Calculated properties

| Compound | Case | Theory | Remark | Result |
|---|---|---|---|---|
| aluminum (001)/calcium hexaboride-type yttrium hexaboride (111) | - | r2SCAN+rVV10 | - | work of separation 1.68 J/m2; work of adhesion Wad (at most 2γ_metal) 1.68 J/m2; Young's contact angle 66 deg; interface spacing 1.77 angstrom |
| amorphous P2O5 on Ge | - | r²SCAN | a learned potential made the glass; this method failed its lab check | volumetric mass density of the gate dielectric 1.923 g/cc; ε_inf (insulator) 1.993 |
| P-3m1 TiSe2(0001) on P4/mmm FePt(101) | - | r2SCAN+rVV10 | - | work of separation 1.23 J/m2; shortest film–substrate distance 2.49 angstrom; Φ(TiSe2) − Φ(FePt) 0.60 eV |
| Mg_Al, Mg_Ga or Mg_In at the In0.5Al0.5P/In0.5Ga0.5P(001) interface | 1.55×10¹⁴ per cm² | r²SCAN | - | interface segregation energy with respect to a bulk-like site in In0.5Ga0.5P 0.04 eV; interface segregation energy with respect to a bulk-like site in In0.5Al0.5P -0.12 eV; impurity energy difference (In0.5Al0.5P bulk minus In0.5Ga0.5P bulk) 0.15 eV |
| scandium monogermanide contact on aluminum phosphide (110) | - | r²SCAN | - | interface energy per unit area -0.38 J/m2 |
| I-42d AgGaS2(101) on Pa-3 RuSe2(100) | - | r2SCAN+rVV10 with HSE06 band edges | - | valence band lineup (AgGaS2 measured from RuSe2) 0.08 eV; conduction band lineup (AgGaS2 measured from RuSe2) 1.13 eV |
| C2/c Cu6Sn5(100) on R-3c AlF3(10-14) | - | r2SCAN+rVV10 with HSE06 band edges | this method failed a lab check: a barrier's change between two metals on one substrate | Schottky barrier Φn 2.47 eV; Schottky barrier Φp 8.28 eV |
| Fm-3m PbS(100) on Fm-3m CrN(100) | - | r2SCAN+rVV10 with HSE06 band edges | - | valence band lineup (PbS measured from CrN) -0.02 eV |